{"formula": "LiAgC2", "sg": "P-6m2", "case": "(11-20) surface, 9.4 Å film", "xc": "HSE06 hybrid DFT", "electron affinity [eV]": 4.0}
{"formula": "AlZr3S", "sg": "#63", "case": "neutral Zr monovacancy (15-fold site), supercell size: 30 atoms, reference: pure elements", "xc": "PET-MAD-S 1.6 (machine-learned potential)", "formation energy [eV]": 2.8}
{"formula": "Hf5S8", "sg": "R-3m", "case": "Br substituting for S (3-fold site), 1 in 16", "xc": "r2SCAN meta-GGA", "density of states within about 0.4 eV of the Fermi level [states/eV per atom]": 0.323}
{"formula": "Au3PtSc4", "sg": "#47", "case": "neutral antisite Au on the Sc sublattice (next to 6 Au, 2 Pt and 6 Sc), 32 atoms per supercell", "xc": "HSE06 hybrid DFT", "density of states within about 0.4 eV of the Fermi level [states/eV per atom]": 0.474}
{"formula": "M'-type TaYO4", "case": "Mo on the Ta site, site fraction 1/4", "xc": "DFT-LDA", "remark": "doubtful: it includes the strain energy of another functional's geometry", "substitution energy [eV]": 4.0}
{"formula": "Al2ScSi (100)", "sg": "#119", "case": "t_film = 9.7 Å", "xc": "DFT (PBEsol)", "surface energy [J/m2]": 1.4}
{"formula": "Sb3Se4", "sg": "#166", "case": "two-dimensional (2D) nanosheet, 2L", "xc": "rVV10", "cleavage energy [J/m2]": 0.4}
{"formula": "GaSc3N4 (010)", "sg": "#12", "case": "t_film = 4.7 Å", "xc": "r²SCAN+rVV10+SOC", "electron affinity [eV]": 3.0}
{"formula": "Co2Pt2Ni5", "sg": "C2/m", "xc": "BLYP", "remark": "doubtful: it includes the strain energy of another functional's geometry", "formation energy [eV/atom]": 0.0}
{"formula": "Pt7Ag5", "sg": "P2/m", "case": "neutral Pt-on-Ag antisite (next to 8 Ag and 4 Pt), 24-atom cell", "xc": "r²SCAN+SOC", "density of states within about 0.4 eV of the Fermi level [states/eV per atom]": 0.823}
{"formula": "zinc-blende LiBr", "xc": "DD-RSH-CAM", "computed widest gap near the Fermi level [eV]": 8.155, "computed gap between filled and empty levels [eV]": 8.155, "lab value": "LiBr (NaCl structure, Fm-3m): band gap = 7.95 eV"}
{"formula": "Ga6AlPAs6", "sg": "R3m", "case": "neutral Ga vacancy (site 3 of 6), 42-atom cell, from the pure elements", "xc": "DFT (PBEsol)", "remark": "doubtful", "formation energy [eV]": 3.2}
{"formula": "CuTi6Te2", "sg": "#189", "xc": "SG4", "density of states within about 0.4 eV of the Fermi level [states/eV per atom]": 0.882}
{"formula": "CaCu4Si3", "sg": "P4/mmm", "xc": "r2SCAN meta-GGA", "lattice constant a [Å]": 4.012, "lattice constant c [Å]": 7.526}
{"formula": "TaCs2Cl4I2", "sg": "#139", "xc": "r²SCAN-L", "volume [Å³/atom]": 35}
{"formula": "Rh3HfGe2", "sg": "#194", "xc": "DFT (PBEsol)", "elastic constant C33 [GPa]": 299.1, "elastic constant C44 [GPa]": 71.37, "Poisson's ratio (Hill average)": 0.335, "longitudinal speed of sound in a polycrystal [km/s]": 5.191, "transverse speed of sound in a polycrystal [km/s]": 2.584, "elastic Debye temperature [K]": 350.6}